| formula | space group | system | functional | remark | result |
|---|---|---|---|---|---|
| CdTe | P3m1 | neutral Cd-on-Te antisite, 36-atom cell | revPBE+D3(BJ) | doubtful | net spin moment of the cell 0.000 μB |
| MgCuP | No. 62 | neutral antisite copper on the phosphorus sublattice, 24-atom cell | LDA+U | - | net spin moment of the cell 0.004 μB; largest spin moment on one atom 0.000 μB |
| hafnium(IV) oxide (HfO2) | No. 164 | fluorine incorporated on the oxygen sublattice, 1 in 18 | PBE+D3(BJ) | doubtful: the moment doesn't fit the electron count, so bands are partly filled on this k-mesh | net spin moment of the cell 0.861 μB; largest spin moment on one atom 0.082 μB |
| Ga2AsSb | No. 156 | neutral antisite antimony on the gallium sublattice (next to 1 As and 3 Sb), 36-atom cell | r2SCAN meta-GGA | doubtful: the moment doesn't fit the electron count, so bands are partly filled on this k-mesh | net spin moment of the cell 0.590 μB; largest spin moment on one atom 0.087 μB |
| alpha-magnesium dihydride | No. 136 | neutral magnesium-site vacancy, 48-atom cell | DFT-LDA | doubtful: the moment doesn't fit the electron count, so bands are partly filled on this k-mesh | net spin moment of the cell 1.883 μB; largest spin moment on one atom 0.087 μB |
| manganese(II) pyrovanadate (Mn2V2O7) | No. 12 | nitrogen incorporated on the oxygen sublattice (4-fold site), 1 in 21 | DFT (PBEsol) | - | net spin moment of the cell 29 μB; largest spin moment on one atom 3.620 μB |
| Ti3VO8 | No. 65 | neutral oxygen-site vacancy (site 2 of 3), 24-atom cell | HSE06 hybrid DFT | - | net spin moment of the cell 4 μB; largest spin moment on one atom 1.390 μB |
| α-quartz silicon(IV) oxide | No. 154 | silver incorporated on the silicon sublattice, 1 in 9 | DFT (PBEsol) | - | net spin moment of the cell 1 μB; largest spin moment on one atom 0.115 μB |
| Mg3ZnO4 | No. 221 | neutral magnesium-site vacancy, 32-atom cell | DFT (PBEsol) | doubtful: the moment doesn't fit the electron count, so bands are partly filled on this k-mesh | net spin moment of the cell 0.747 μB; largest spin moment on one atom 0.052 μB |
| niobium iron antimonide (NbFeSb) | No. 216 | neutral iron-site vacancy, 24-atom cell | WC | doubtful: the moment doesn't fit the electron count, so bands are partly filled on this k-mesh | net spin moment of the cell 1.744 μB; largest spin moment on one atom 0.143 μB |
| Sc2GaAlS6 | No. 146 | neutral scandium-site vacancy (site 2 of 2), 30-atom cell | DFT (PBEsol) | doubtful: the moment doesn't fit the electron count, so bands are partly filled on this k-mesh | net spin moment of the cell 1.881 μB; largest spin moment on one atom 0.189 μB |
| β-Si3N4 | P63/m | Al substituting for Si, 1 in 12 | DFT (PBEsol) | doubtful: the moment doesn't fit the electron count, so bands are partly filled on this k-mesh | net spin moment of the cell 0.759 μB; largest spin moment on one atom 0.179 μB |
| Ag3PO4 | P-43n | neutral H interstitial, 32-atom cell | revPBE+D3(BJ) | doubtful: the moment doesn't fit the electron count, so bands are partly filled on this k-mesh | net spin moment of the cell 0.547 μB; largest spin moment on one atom 0.084 μB |
| chalcopyrite CuGaSe2 | I-42d | Ni substituting for Cu, 1 in 8 | DFT (PBE) | - | net spin moment of the cell 1.074 μB; largest spin moment on one atom 0.705 μB |
| ZrTi3O8 | No. 8 | neutral titanium-site vacancy (site 2 of 3), 36-atom cell | DFT (PBEsol) | - | net spin moment of the cell 4 μB; largest spin moment on one atom 0.548 μB |
| InGaSSe | - | Pb substituting for In in a sheet, 1 in 9 | DFT (PBE) | doubtful | net spin moment of the cell 0.500 μB; largest spin moment on one atom 0.091 μB |